Simulation summary

HSE06 run on Co3Si (#194), Mo replacing Si, 1 in every 6 substituted (remark: doubtful: a missing or small moment may come from starting with too little spin, or none) finished: density of states within about 0.4 eV of the Fermi level = 0.524 states/eV per atom